Computed values

unimolecular rate theory on ωB97M-V//PBE0-D3(BJ) gives gaseous Al(CH3)3 (10 Pa in 100 Pa of N2) (remark: this method missed its lab check on main-group rates) a log10 of an upper bound on the total one-step unimolecular decomposition rate in s⁻¹ at 100 °C of -32.1, a log10 of an upper bound on the total one-step unimolecular decomposition rate in s⁻¹ at 200 °C of -21.6, a log10 of an upper bound on the total one-step unimolecular decomposition rate in s⁻¹ at 300 °C of -14.8, a log10 of an upper bound on the total one-step unimolecular decomposition rate in s⁻¹ at 400 °C of -10.0 and a T at which k_uni,max = 0.01 s⁻¹ (upper bound, all one-step unimolecular decomposition channels) of 675 °C.
unimolecular rate theory on ωB97M-V//PBE0-D3(BJ) gives gaseous Mo(CH2CHCH2)4 (10 Pa in 100 Pa of N2) (remark: this method missed its lab check on main-group rates; unsure, as CCSD(T) disagrees) a log10 of an upper bound on the total one-step unimolecular decomposition rate in s⁻¹ at 100 °C of -5.2, a log10 of an upper bound on the total one-step unimolecular decomposition rate in s⁻¹ at 200 °C of 0.5, a log10 of an upper bound on the total one-step unimolecular decomposition rate in s⁻¹ at 300 °C of 4.2, a log10 of an upper bound on the total one-step unimolecular decomposition rate in s⁻¹ at 400 °C of 6.1 and a T at which k_uni,max = 0.01 s⁻¹ (upper bound, all one-step unimolecular decomposition channels) of 150 °C.